compound	symmetry	case	functional	remark	reduction of the lattice thermal conductivity at 300 K [%]	added thermal resistivity at 300 K [m K/kW]
4H-SiC	P63mc	Er on Si's site, 4H polytype, quasi-cubic (k) Si site, charge -1, no free-carrier scattering, 1e20 defects/cm³, averaged over directions	PBEsol (partly with r2SCAN force constants) + T-matrix and Boltzmann transport	the same calculation in r2SCAN missed its lab check on dopants that give free carriers; the defect's scattering is probably a little low; from a small supercell, whose images affect the defect strongly	71	5.6